DFT results

PET-OMAD-S (machine-learned potential) run on InAlN2 (I-42d) finished: isotropic shear modulus μ (Hill approximation) = 73.84 GPa, aggregate Young's modulus Y (VRH) = 192.4 GPa, elastic stiffness coefficient c11 = 221.9 GPa, elastic stiffness coefficient c12 = 136.6 GPa, elastic stiffness coefficient c13 = 133.1 GPa, elastic stiffness coefficient c33 = 213.4 GPa
PET-OMat-S (machine-learned potential) run on AlCoIrTi (P4mm) finished: isotropic shear modulus μ (Hill approximation) = 76.58 GPa, aggregate Young's modulus Y (VRH) = 201.9 GPa, elastic stiffness coefficient c11 = 264.8 GPa, elastic stiffness coefficient c12 = 129.8 GPa, elastic stiffness coefficient c13 = 161.0 GPa, elastic stiffness coefficient c33 = 232.1 GPa
PET-OMAD-S (machine-learned potential) run on L12 Ir3Zr (Pm-3m) finished: isotropic shear modulus μ (Hill approximation) = 150.2 GPa, aggregate Young's modulus Y (VRH) = 378.4 GPa, elastic stiffness coefficient c11 = 404.1 GPa, elastic stiffness coefficient c12 = 191.8 GPa, elastic stiffness coefficient c44 = 189.4 GPa, Voigt-Reuss-Hill Poisson ratio ν_VRH = 0.260
SevenNet-l3i5 (machine-learned potential) run on CuWAl6 (P4/mmm) finished: isotropic shear modulus μ (Hill approximation) = 26.89 GPa, aggregate Young's modulus Y (VRH) = 75.11 GPa, elastic stiffness coefficient c11 = 167.9 GPa, elastic stiffness coefficient c12 = 120.3 GPa, elastic stiffness coefficient c13 = 98.08 GPa, elastic stiffness coefficient c33 = 137.9 GPa
PET-OMat-S+D3(BJ) (machine-learned potential) run on Al4PAsSb2 (I-42m) finished: isotropic shear modulus μ (Hill approximation) = 34.41 GPa, aggregate Young's modulus Y (VRH) = 87.98 GPa, elastic stiffness coefficient c11 = 96.46 GPa, elastic stiffness coefficient c12 = 51.99 GPa, elastic stiffness coefficient c13 = 50.20 GPa, elastic stiffness coefficient c33 = 97.77 GPa
rev-vdW-DF2 run on AlBN2 (Cm), -1% biaxial strain in the (001) plane finished: isotropic shear modulus μ (Hill approximation) = 94.33 GPa, aggregate Young's modulus Y (VRH) = 248.9 GPa, E_strain = 3.070 meV/atom, mean in-plane stress σ_∥ (positive = tensile) = -5.374 GPa, Voigt-Reuss-Hill Poisson ratio ν_VRH = 0.319
PBEsol run on CuAu-ordered AlGaAs2 (P-4m2), -3.6% [001] uniaxial strain finished: isotropic shear modulus μ (Hill approximation) = 40.90 GPa, aggregate Young's modulus Y (VRH) = 103.7 GPa, elastic stiffness coefficient c11 = 134.4 GPa, elastic stiffness coefficient c12 = 32.63 GPa, elastic stiffness coefficient c13 = 58.32 GPa
PBEsol run on Hg2TeSe (P-4m2) finished: isotropic shear modulus μ (Hill approximation) = 13.28 GPa, aggregate Young's modulus Y (VRH) = 36.34 GPa, largest normal-mode wavenumber at the simulation cell's Brillouin-zone center = 159.1 cm⁻¹, HgTe–HgSe mixing energy (F-43m endmembers as reference) = 10.74 meV/atom, Voigt-Reuss-Hill Poisson ratio ν_VRH = 0.369, isotropic aggregate V_P = 2.834 km s⁻¹